| Compound | Symmetry | Theory | Remark | Result | measured |
|---|---|---|---|---|---|
| Mn<sub>2</sub>CoSn | Imm2 | r²SCAN | - | elongation of the equilibrium shape 1.05; flatness of the equilibrium shape 1.05; mean surface energy of the equilibrium shape 1.074 J/m²; formation energy of a 5 nm particle 0.106 eV per atom; sphericity of the equilibrium shape 0.91 | - |
| PdO<sub>2</sub> | Pnnm | r²SCAN | - | elongation of the equilibrium shape 1.4; flatness of the equilibrium shape 1.03; share of the equilibrium shape on its main form of face 50 %; mean surface energy of the equilibrium shape 1.476 J/m²; formation energy of a 5 nm particle -0.320 eV per atom; sphericity of the equilibrium shape 0.90 | - |
| CuCd<sub>2</sub>InSe<sub>4</sub> | I-42m | r²SCAN+rVV10 | - | elongation of the equilibrium shape 1.07; flatness of the equilibrium shape 1; share of the equilibrium shape on its main form of face 51 %; mean surface energy of the equilibrium shape 0.52 J/m²; formation energy of a 5 nm particle -0.513 eV per atom; sphericity of the equilibrium shape 0.93 | - |
| Zr2C | P-3m1 | r²SCAN | - | elongation of the equilibrium shape 1; flatness of the equilibrium shape 1.392; share of the equilibrium shape on its main form of face 49 %; mean surface energy of the equilibrium shape 1.73 J/m²; formation energy of a 5 nm particle -0.443 eV per atom; sphericity of the equilibrium shape 0.89 | - |
| Ta6Mo5Pt | Immm | r²SCAN | - | elongation of the equilibrium shape 1.01; flatness of the equilibrium shape 1.02; mean surface energy of the equilibrium shape 2.98 J/m²; formation energy of a 5 nm particle 0.078 eV per atom; sphericity of the equilibrium shape 0.95 | - |
| ScTe4 | P4/mcc | r²SCAN+rVV10 | with most of the surface rearranged | elongation of the equilibrium shape 1.36; flatness of the equilibrium shape 1; mean surface energy of the equilibrium shape 0.34 J/m²; formation energy of a 5 nm particle -0.568 eV per atom; sphericity of the equilibrium shape 0.93 | - |
| HfZrC | C2/m | r²SCAN | - | elongation of the equilibrium shape 1; flatness of the equilibrium shape 1.3; mean surface energy of the equilibrium shape 1.929 J/m²; formation energy of a 5 nm particle -0.445 eV per atom; sphericity of the equilibrium shape 0.87 | - |
| MnSn<sub>2</sub> | I4/mcm | r²SCAN | - | elongation of the equilibrium shape 1; flatness of the equilibrium shape 1.01; mean surface energy of the equilibrium shape 0.72 J/m²; formation energy of a 5 nm particle 0.134 eV per atom; sphericity of the equilibrium shape 0.95 | - |
| Hf<sub>5</sub>Te<sub>4</sub> | I4/m | r²SCAN+rVV10 | - | elongation of the equilibrium shape 1.63; flatness of the equilibrium shape 1; share of the equilibrium shape on its main form of face 63 %; mean surface energy of the equilibrium shape 0.919 J/m²; formation energy of a 5 nm particle -0.557 eV per atom; sphericity of the equilibrium shape 0.87 | - |
| HfCuGeAs | P4/nmm | r²SCAN | - | elongation of the equilibrium shape 1.02; flatness of the equilibrium shape 1; share of the equilibrium shape on its main form of face 39.2 %; mean surface energy of the equilibrium shape 1.26 J/m²; formation energy of a 5 nm particle -0.393 eV per atom; sphericity of the equilibrium shape 0.94 | - |
| Sc<sub>4</sub>C<sub>2</sub>Cl<sub>5</sub> | C2/m | r²SCAN+rVV10 | - | elongation of the equilibrium shape 2.06; flatness of the equilibrium shape 1.216; share of the equilibrium shape on its main form of face 42 %; mean surface energy of the equilibrium shape 0.44 J/m²; formation energy of a 5 nm particle -1.767 eV per atom; sphericity of the equilibrium shape 0.79 | - |
| Co<sub>2</sub>Ge<sub>3</sub> | C2/c | r²SCAN | - | elongation of the equilibrium shape 1.13; flatness of the equilibrium shape 1.212; share of the equilibrium shape on its main form of face 26 %; mean surface energy of the equilibrium shape 1.18 J/m²; formation energy of a 5 nm particle 0.155 eV per atom; sphericity of the equilibrium shape 0.93 | - |
| ZrSiO<sub>4</sub> | I4<sub>1</sub>/amd | r²SCAN+rVV10 | - | elongation of the equilibrium shape 1.39; flatness of the equilibrium shape 1; share of the equilibrium shape on its main form of face 51 %; mean surface energy of the equilibrium shape 1.55 J/m²; formation energy of a 5 nm particle -3.340 eV per atom; sphericity of the equilibrium shape 0.902 | - |
| La<sub>2</sub>Rh<sub>7</sub> | R-3m | r²SCAN | - | elongation of the equilibrium shape 1; flatness of the equilibrium shape 1.07; share of the equilibrium shape on its main form of face 18 %; mean surface energy of the equilibrium shape 1.706 J/m²; formation energy of a 5 nm particle -0.246 eV per atom; sphericity of the equilibrium shape 0.96 | - |
| GaGeO3 | P-31m | r²SCAN | with most of the surface rearranged | elongation of the equilibrium shape 1; flatness of the equilibrium shape 1.06; share of the equilibrium shape on its main form of face 36 %; mean surface energy of the equilibrium shape 1.19 J/m²; formation energy of a 5 nm particle -1.702 eV per atom; sphericity of the equilibrium shape 0.955 | - |
| InSn<sub>4</sub>Te<sub>5</sub> | R-3m | r²SCAN+rVV10 | - | elongation of the equilibrium shape 1.02; flatness of the equilibrium shape 1; share of the equilibrium shape on its main form of face 49 %; mean surface energy of the equilibrium shape 0.36 J/m²; formation energy of a 5 nm particle -0.206 eV per atom; sphericity of the equilibrium shape 0.93 | - |
| Ce<sub>4</sub>OsGa | C2/c | r²SCAN+rVV10 | - | elongation of the equilibrium shape 1.05; flatness of the equilibrium shape 1.144; share of the equilibrium shape on its main form of face 18 %; mean surface energy of the equilibrium shape 1.18 J/m²; formation energy of a 5 nm particle -0.057 eV per atom; sphericity of the equilibrium shape 0.96 | - |
| Ti<sub>2</sub>V<sub>2</sub>C<sub>3</sub> | C2/m | r²SCAN+rVV10 | - | elongation of the equilibrium shape 1.03; flatness of the equilibrium shape 1.053; share of the equilibrium shape on its main form of face 63 %; mean surface energy of the equilibrium shape 2.52 J/m²; formation energy of a 5 nm particle -0.596 eV per atom; sphericity of the equilibrium shape 0.84 | - |
| Fe<sub>2</sub>Co<sub>2</sub>Al<sub>7</sub> | C2/m | r²SCAN | - | elongation of the equilibrium shape 1.158; flatness of the equilibrium shape 1.05; share of the equilibrium shape on its main form of face 24 %; mean surface energy of the equilibrium shape 1.76 J/m²; formation energy of a 5 nm particle -0.116 eV per atom; sphericity of the equilibrium shape 0.95 | - |
| La<sub>4</sub>AsTe<sub>7</sub> | P-4m2 | r²SCAN | - | elongation of the equilibrium shape 1; flatness of the equilibrium shape 1.215; mean surface energy of the equilibrium shape 0.40 J/m²; formation energy of a 5 nm particle -1.473 eV per atom; sphericity of the equilibrium shape 0.87 | - |
| Hf3TaRu4 | P4/mmm | r²SCAN | - | elongation of the equilibrium shape 1.01; flatness of the equilibrium shape 1; mean surface energy of the equilibrium shape 2.42 J/m²; formation energy of a 5 nm particle -0.418 eV per atom; sphericity of the equilibrium shape 0.95 | - |
| Fe<sub>8</sub>Co<sub>2</sub>Ge | C2/m | r²SCAN | - | elongation of the equilibrium shape 1.08; flatness of the equilibrium shape 1.02; mean surface energy of the equilibrium shape 2.215 J/m²; formation energy of a 5 nm particle 0.137 eV per atom; sphericity of the equilibrium shape 0.95 | - |
| Y<sub>4</sub>AlN<sub>3</sub> | P6<sub>3</sub>/mmc | r²SCAN | - | elongation of the equilibrium shape 1.09; flatness of the equilibrium shape 1; mean surface energy of the equilibrium shape 1.475 J/m²; formation energy of a 5 nm particle -1.311 eV per atom; sphericity of the equilibrium shape 0.95 | - |
| Zr<sub>4</sub>C<sub>2</sub>O | C2/m | r²SCAN+rVV10 | - | elongation of the equilibrium shape 1.02; flatness of the equilibrium shape 1.16; share of the equilibrium shape on its main form of face 40 %; mean surface energy of the equilibrium shape 2.176 J/m²; formation energy of a 5 nm particle -1.201 eV per atom; sphericity of the equilibrium shape 0.89 | - |
| CsCuF<sub>4</sub> | I4/mcm | r²SCAN+U | with most of the surface rearranged | elongation of the equilibrium shape 1.297; flatness of the equilibrium shape 1; formation energy of a 5 nm particle -2.060 eV per atom | - |
| Sr<sub>3</sub>Ca<sub>3</sub>Ru<sub>4</sub>O<sub>14</sub> | P1 | r²SCAN | - | elongation of the equilibrium shape 1.02; flatness of the equilibrium shape 1.319; share of the equilibrium shape on its main form of face 40 %; mean surface energy of the equilibrium shape 1.08 J/m²; formation energy of a 5 nm particle -2.122 eV per atom; sphericity of the equilibrium shape 0.88 | - |
| rocksalt HfC | - | r²SCAN | - | elongation of the equilibrium shape 1; flatness of the equilibrium shape 1; share of the equilibrium shape on its main form of face 100 %; mean surface energy of the equilibrium shape 1.861 J/m²; formation energy of a 5 nm particle -0.870 eV per atom; sphericity of the equilibrium shape 0.81 | HfC (phase not stated): mean surface energy 1.825 J/m² (1773 K, multiphase equilibrium) |
| Ti3P | P42/n | r²SCAN | - | elongation of the equilibrium shape 1; flatness of the equilibrium shape 1; share of the equilibrium shape on its main form of face 20 %; mean surface energy of the equilibrium shape 2.13 J/m²; formation energy of a 5 nm particle -0.674 eV per atom; sphericity of the equilibrium shape 0.97 | - |
| Hf<sub>3</sub>P<sub>2</sub> | Pnma | r²SCAN | - | elongation of the equilibrium shape 1.07; flatness of the equilibrium shape 1.017; share of the equilibrium shape on its main form of face 26 %; mean surface energy of the equilibrium shape 1.82 J/m²; formation energy of a 5 nm particle -1.004 eV per atom; sphericity of the equilibrium shape 0.95 | - |
| Ti<sub>3</sub>N<sub>2</sub> | R-3c | r²SCAN | - | elongation of the equilibrium shape 1.11; flatness of the equilibrium shape 1; mean surface energy of the equilibrium shape 2.312 J/m²; formation energy of a 5 nm particle -1.417 eV per atom; sphericity of the equilibrium shape 0.94 | - |
| La<sub>2</sub>Pt<sub>4</sub>ZnSi<sub>3</sub> | P-4m2 | r²SCAN+rVV10 | - | elongation of the equilibrium shape 1.04; flatness of the equilibrium shape 1; mean surface energy of the equilibrium shape 1.486 J/m²; formation energy of a 5 nm particle -0.909 eV per atom; sphericity of the equilibrium shape 0.96 | - |
| Ba<sub>2</sub>PdO<sub>3</sub> | Immm | r²SCAN+rVV10 | - | elongation of the equilibrium shape 1.07; flatness of the equilibrium shape 1.39; share of the equilibrium shape on its main form of face 42 %; mean surface energy of the equilibrium shape 0.90 J/m²; formation energy of a 5 nm particle -2.128 eV per atom; sphericity of the equilibrium shape 0.871 | - |